Computed values

Within PBE+U, orthorhombic Al$_7$Eu$_2$Ga$_4$Pr (Immm, #71) is found to have a lattice constant a of 4.346 Å, a lattice constant b of 9.987 Å and a lattice constant c of 13.34 Å.